## RbKAuP (No. 40)
SCAN results
calculated E_gap: 1.13 eV